Calculated properties

We ran revPBE on Ni2AuSn (Fm-3m) and found that its density of states within about 0.2 eV of the Fermi level is 0.590 states/eV per atom and its mean Fermi velocity is 6.032 10⁵ m/s.
As measured, Ti (P63/mmc) has a shear modulus of 44.8 GPa (99.0% Ti), a Young's modulus of 120 GPa (typical value) and a Poisson's ratio of 0.34 (hcp). We ran AM05 on α-titanium (#194) and found that its density of states within about 0.2 eV of the Fermi level is 1.118 states/eV per atom, its mean Fermi velocity is 2.722 10⁵ m/s, its shear modulus (Hill average) is 41.94 GPa, its Young's modulus (Hill average) is 112.6 GPa, its energy relative to the fcc structure is -58.33 meV/atom and its Poisson's ratio (Hill average) is 0.343.
When orthorhombic ScLa₃ (#44) (under uniaxial strain of -2.4% in the [010] direction) is calculated with DFT (PBEsol) (remark: doubtful: the average over energy may be far from the value at the Fermi level itself, and can even change the other way), the density of states within about 0.2 eV of the Fermi level is 1.724 states/eV per atom.
When hexagonal Mn₂AsP₂ (#194) (+2.25% equibiaxial strain in (112̄0), other strain components zero) is calculated with optB88-vdW, the density of states within about 0.2 eV of the Fermi level is 0.740 states/eV per atom.
We ran r2SCAN+D3(BJ) on trigonal ReWSe₃Te (#156) (P = 6 GPa) and found that its density of states within about 0.2 eV of the Fermi level is 0.535 states/eV per atom.
We ran WC on MnFeNi (P3m1) (+1.8% shear strain between [0001] and [1-100]) and found that its density of states within about 0.2 eV of the Fermi level is 1.281 states/eV per atom and its mean Fermi velocity is 2.788 10⁵ m/s.
When orthorhombic Nb₂TaC₃ (#71) (+1% (001) biaxial strain) is calculated with DFT (PBE), the density of states within about 0.2 eV of the Fermi level is 0.331 states/eV per atom.
When rhombohedral In₂Fe₃Mo₃ (#166) is calculated with DFT (PBEsol), the density of states within about 0.2 eV of the Fermi level is 1.010 states/eV per atom, the spin polarisation near the Fermi level is 0.37 % and the largest spin moment on one atom is 2.091 μB.
We ran DFT (PBE) on rhombohedral InAg (#166) and found that its density of states within about 0.2 eV of the Fermi level is 0.368 states/eV per atom.
When rhombohedral TaNbCSi (#160) is calculated with DFT (PBEsol), the density of states within about 0.2 eV of the Fermi level is 0.673 states/eV per atom and the mean Fermi velocity is 4.969 10⁵ m/s.
When rhombohedral HfFe₂BaO₆ (#155) is calculated with DFT (PBEsol), the density of states within about 0.2 eV of the Fermi level is 0.448 states/eV per atom, the spin polarisation near the Fermi level is -60.71 % and the largest spin moment on one atom is 2.654 μB.
When SrSc2PbO6 (P4/mmm) (at 2 GPa) is calculated with DFT (PBE), the density of states within about 0.2 eV of the Fermi level is 0.975 states/eV per atom.